Computed values

Compound	System	Method	Remark	Result
gaseous NbO	name: niobium monoxide	ωB97M-V//ωB97X-D3(BJ)	-	electron affinity E(optimized neutral) − E(optimized anion) 1.16 eV
gaseous Hf(SiH3)(NMe2)3	name: tris(dimethylamido)(silyl)hafnium	r²SCAN-D4//ωB97X-D3(BJ)	not checked against measurements; the ion is at best metastable; a dipole-bound anion wouldn't show in this basis	electron affinity E(optimized neutral) − E(optimized anion) -0.14 eV
gaseous MoO3	name: molybdenum trioxide	PBE0-D3(BJ)//ωB97X-D3(BJ)	-	electron affinity E(optimized neutral) − E(optimized anion) 3.14 eV
gaseous TiF4(CO)	name: carbonyltetrafluorotitanium	ωB97M-V//ωB97X-D3(BJ)	not checked against measurements	AEA (anion consists of loosely bound fragments) 1.75 eV; VDE (anion optimizes to a loose complex of fragments) 2.86 eV
gaseous TaOF	name: fluorooxotantalum	r²SCAN-D4//ωB97X-D3(BJ)	not checked against measurements; lacks much of the ion's spin-orbit lowering	electron affinity E(optimized neutral) − E(optimized anion) 1.56 eV
gaseous Ti(vinyl)(NMe2)2	name: bis(dimethylamido)(vinyl)titanium	ωB97M-V//ωB97X-D3(BJ)	not checked against measurements	EA_ad (rearranged anion structure) 0.29 eV
gaseous Hf(NMe2)3(OSiH3)	name: tris(dimethylamido)(siloxo)hafnium	r²SCAN-D4//ωB97X-D3(BJ)	not checked against measurements; the ion is at best metastable	electron affinity E(optimized neutral) − E(optimized anion) -0.45 eV; first VDE of the corresponding monoanion 0.89 eV
gaseous Rh(NH2)2	name: diamidorhodium	r²SCAN-D4//ωB97X-D3(BJ)	not checked against measurements; a ground state's spin is unsure; this method's vertical and adiabatic electronic energies are in an impossible order, so at least one is poor	electron affinity E(optimized neutral) − E(optimized anion) 1.17 eV
gaseous PtBr	name: platinum monobromide	r²SCAN-D4//ωB97X-D3(BJ)	not checked against measurements; includes a large, rough spin-orbit shift; this method's vertical and adiabatic electronic energies are in an impossible order, so at least one is poor	electron affinity E(optimized neutral) − E(optimized anion) 2.35 eV
gaseous WCp2	name: bis(cyclopentadienyl)tungsten	r²SCAN-D4//ωB97X-D3(BJ)	-	electron affinity E(optimized neutral) − E(optimized anion) 0.35 eV
gaseous Mg(EtCp)(NH2)	name: amido(ethylcyclopentadienyl)magnesium	r²SCAN-D4//ωB97X-D3(BJ)	not checked against measurements; the ion is at best metastable	electron affinity E(optimized neutral) − E(optimized anion) 0.08 eV; first VDE of the corresponding monoanion 0.65 eV
gaseous Ni(CO)(PF3)	name: carbonyl(trifluorophosphine)nickel	CCSD(T)//ωB97X-D3(BJ)	not checked against measurements; spin-contaminated	electron affinity E(optimized neutral) − E(optimized anion) 0.63 eV; first VDE of the corresponding monoanion 0.93 eV
gaseous SbMe(NiPr2)	name: (diisopropylamido)(methyl)antimony	ωB97M-V//ωB97X-D3(BJ)	not checked against measurements	electron affinity E(optimized neutral) − E(optimized anion) 1.01 eV
gaseous BMe(NiPr2)	name: (diisopropylamido)(methyl)boron	ωB97M-V//ωB97X-D3(BJ)	not checked against measurements; the ion is at best metastable	electron affinity E(optimized neutral) − E(optimized anion) -0.08 eV
gaseous CrCp	name: (cyclopentadienyl)chromium	ωB97M-V//ωB97X-D3(BJ)	-	electron affinity E(optimized neutral) − E(optimized anion) 0.79 eV
gaseous AsH(NEtMe)2	name: bis(ethylmethylamino)arsine	B2GP-PLYP-D3(BJ)//ωB97X-D3(BJ)	not checked against measurements; the ion is at best metastable	electron affinity E(optimized neutral) − E(optimized anion) -0.52 eV; first VDE of the corresponding monoanion 0.87 eV